Computed values

We ran DD-PBE0 on HSE06 geometries on C_Si–V_Si in 3C-silicon carbide (3C polytype, charge -1, spin 3/2, about Cs symmetry, nucleus: C with 4 C at 1.57 to 1.67 Å, part of the defect, 1.57 Å from the atom with the most spin) and found that its A_iso(¹³C) is -7.74 MHz, its dipolar part of the ¹³C hyperfine interaction, (A∥ − A_iso)/2 is 0.39 MHz and its Voronoi spin population of the atom is -0.007 electrons.